Calculated properties

## Mn3Pt in Pm-3m
r²SCAN+rVV10 results
remark: not the ground state; doubtful
volume per atom: 15.0 A^3/atom

## Cd3HgS2Se2 in Pm
Stillinger-Weber (force field) results
remark: without LO-TO splitting
top zone-centre optical mode: 356 1/cm